First-principles data

Crystal, Space group, Case, Functional, Strain perpendicular to the (0001) plane [%]
Na3Cl2I, P-3m1, +1.6% biaxial strain in the (0001) plane, PBE, -1.327
trigonal GST-147, -, +3% equibiaxial strain in (0001), rev-vdW-DF2, -3.150
Bi2RuFeO6, R3, +1% biaxial strain in the (0001) plane, PBEsol, -1.730
rhombohedral PdPt₄, R3̄m, +1.6% equibiaxial strain in (0001), PBE, -1.759
PbGa4Te7, P-3m1, -4.5% biaxial strain in the (0001) plane, PBE+D3(BJ), 7.128
Nb2W3C2N3, P-6m2, -2% biaxial strain in the (0001) plane, r2SCAN, 0.972
V2NbN3, P-6, +1.5% biaxial strain in the (0001) plane, r2SCAN, -0.596
hexagonal Ru₃Mo, P6₃/mmc, -1.5% equibiaxial strain in (0001), r2SCAN, 0.878